Computed values

## MgGa12Al7 (space group R-3, No. 148)
r²SCAN results
calculated energy gap: 0.00 eV

## Ba2Tb2Co4O11 (space group P2, No. 3)
r2SCAN+U results
Re(ε) at 633 nm: 4.3
imaginary part of the dielectric function at 633 nm: 4.6

## AcIO5 (space group C2/c, No. 15)
r2SCAN shifted to the HSE06 gap results
direct optical absorption onset E_onset at 1 μm⁻¹: 3.97 eV
calculated absorption threshold measured from the band-gap energy: 0.83 eV
direct optical absorption onset E_onset at 10 μm⁻¹: 4.62 eV
optical absorption coefficient for vertical transitions at a wavelength of 589 nm: 0.00 per μm
theoretical maximum power conversion efficiency of a 0.5 μm thick solar cell from direct absorption: 0.2 %

## Y2Ir6B (space group Fm-3m, No. 225)
r²SCAN results
optical absorption per unit volume of a small spherical particle in water between 400 and 700 nm: 11 μm²/μm³
optical absorption per unit volume of a small spherical particle in water between 700 and 1350 nm: 5.9 μm²/μm³

## Na3PdGa3O8 (space group R-3m, No. 166)
r²SCAN results
Ga–O nearest-neighbor distance: 2.01 Å
Pd–O nearest-neighbor distance: 2.01 Å
Na–O nearest-neighbor distance: 2.37 Å

## EuPdTl2 (space group Cmcm, No. 63)
r²SCAN results
Pd quadrupolar coupling constant C_Q (absolute value): 87.1 MHz
highest-frequency Pd NQR line: 26.1 MHz
V_zz at the Tl nucleus: 15.1 ×10²¹ V/m²
asymmetry parameter η of the Tl EFG tensor: 0.56

## Fe6RhIr (space group P4/mmm, No. 123)
r²SCAN results
Rh-site μ_spin magnitude (incl. SOC): 1.04 μB
Ir-site μ_spin magnitude (incl. SOC): 0.82 μB
net spin magnetic moment including spin–orbit interaction: 19.07 μB per formula unit

## Ca2CoSi (space group R3m, No. 160)
r2SCAN+rVV10 results
Ca 3d contribution to N(E_F) in states per eV per Ca atom: 0.38
Co 3d contribution to N(E_F) in states per eV per Co atom: 1.14
Si 3p contribution to N(E_F) in states per eV per Si atom: 0.63